Compound & Space group & Functional & Electron effective mass along a [m_e] & c-axis electron effective mass [m_e] & me* along b [m_e] \\
\hline
orthorhombic Na2GeOSe2 & #36 & r2SCAN & 0.32 & 0.38 & 0.46 \\